Formula  Symmetry  Method  Result
Ni6CuAl3  P21/m  r2SCAN  calculated electronic band gap 0.00 eV
BiMnVO<sub>5</sub>  No. 2  r2SCAN+U shifted to the HSE06 gap  principal index of refraction at λ = 589 nm with vibration direction 17° from c 2.31; RI at 589 nm (vibration direction 33° from a) 2.49; n(589 nm) at 27° from the b axis 2.68